With r2SCAN+rVV10 with HSE06 band edges, we obtain for TiPtSn (100) on top of CaCl2 (010) a VBM of the film relative to the substrate of 3.99 eV and a CBM of the film relative to the substrate of -1.85 eV.
With r2SCAN+rVV10 with HSE06 band edges, we obtain for Sc2Si2O7 (010) on top of Mg2Sn (111) a VBM of the film relative to the substrate of -5.17 eV and a CBM of the film relative to the substrate of 1.18 eV.
With r2SCAN+rVV10 with HSE06 band edges, we obtain for P4/nmm NdSF(001) on R-3 ZnPdF6(11-20) (remark: 4f levels left out) a VBM of the film relative to the substrate of 2.76 eV and a CBM of the film relative to the substrate of 0.91 eV.
Calculations on Ba3W2O9 (11-23) on top of SiC (110) (F-43m) with r2SCAN+rVV10 with HSE06 band edges yield a VBM of the film relative to the substrate of -2.88 eV and a CBM of the film relative to the substrate of -0.18 eV.